First-principles data

initially bare W(110), then modified (added H: 7.1 per nm²), recoil ejection of H from the surface, kick along the outward normal to the H atom, which has 3 H-W bonds to the surface and is outermost, 0.85 nm² cell at 0 K, one trajectory after a recoil of 3.254 eV | r²SCAN molecular dynamics | magnetic moment from the spin density inside the H's atomic spheres at a simulation time of 2.22 fs 0.00 μ_B | magnetic moment from the spin density inside the H's atomic spheres at a simulation time of 4.83 fs 0.00 μ_B | magnetic moment from the spin density inside the H's atomic spheres at a simulation time of 8.44 fs 0.22 μ_B | magnetic moment from the spin density inside the H's atomic spheres at a simulation time of 12.9 fs 0.32 μ_B | magnetic moment from the spin density inside the H's atomic spheres at a simulation time of 20.33 fs 0.36 μ_B